Formula, Symmetry, System, Theory, Calculated minimum direct energy gap [eV]
B2PSb, R3m, +1.5% uniaxial strain along [0001], WC, 1.016
Cs₂SiS₃, "C2/m, monoclinic", -2.25% uniaxial strain along [010], HSE06 hybrid DFT, 4.063